Computed values

SG4 gives a neutral La-on-Zn antisite in La4CuZn (space group P4/mmm) (24-atom cell, from the pure elements) (remark: doubtful: it includes the strain energy of another functional's geometry) a defect formation energy of 1.07 eV.